Simulation summary

At the HSE06 hybrid DFT level, tetragonal O4PtSe (I-4) shows a computed electronic band gap of 2.9 eV.
At the HSE06 hybrid DFT level, monoclinic strontium calcium cadmium selenide (SrCa4CdSe6) (C2/m) (-2.4% biaxial strain in the (010) plane) shows a computed electronic band gap of 2.9 eV.
According to HSE06 hybrid DFT, tetragonal Mg-Zr-Rh compound MgZr2Rh (P4mm) has a computed electronic band gap of 0.0 eV.
According to HSE06 hybrid DFT, tetragonal ordered MgSe0.25Te0.75 (P-4m2) has a computed electronic band gap of 3.0 eV.
According to HSE03, trigonal CGe9Si2 (P3m1) has a computed electronic band gap of 0.0 eV.
At the GGA-PBEsol level, cubic radium titanium oxide (RaTiO3) (Pm-3m) shows a computed electronic band gap of 1.7 eV.
At the HSE06 hybrid DFT level, SnGeN2 (I-42d) (on the lattice of ZnGeN2) shows a computed electronic band gap of 0.0 eV.
According to mBEEF, rhombohedral C3Si4Sn3 (R3m) (+1% biaxial strain in the (0001) plane) has a computed electronic band gap of 0.0 eV.
According to vdW-DF3-opt1, tetragonal zirconium telluride (ZrTe) (P4/nmm) (+2.4% biaxial strain in the (001) plane, other dimensions held) has a computed electronic band gap of 0.0 eV.
According to r²SCANh, Cu2CdGeSe3Te (Cm) (-1% uniaxial strain along [010]) has a computed electronic band gap of 0.7 eV.
At the r²SCAN+D3(BJ)-ATM level, tetragonal copper aluminum telluride (CuAlTe2) (I-42d) (+1.5% biaxial strain in the (100) plane) shows a computed electronic band gap of 1.6 eV. Experiment gives unstrained CuAlTe2 (I-42d) a band gap of 2.06 eV.
At the HSE06 hybrid DFT level, Mg2PbGeAs4 (I-4) shows a computed electronic band gap of 0.9 eV.